DFT results

Within HSE06 on r²SCAN geometries, hexagonal silicon carbide (No. 186) (4H structure, (11-20) plane under equal biaxial tensile strain, unconstrained out of plane) (remark: on a coarse k-mesh that may miss the band edges) is found to have a band gap at the r2SCAN maximum stress of 2.24 eV.
the Σ11 (441)/(-2-25)[1-10] asymmetric tilt grain boundary in rock-salt MgO was studied in HSE06 (remark: from thin grains and few k-points, so it can be tenths of an eV off; the two grains' band edges are offset, which narrows the gap), where its calculated bandgap equals 3.74 eV, its highest filled level measured from the bulk valence band maximum equals 0.35 eV and its lowest empty level relative to the bulk CBM equals -1.42 eV.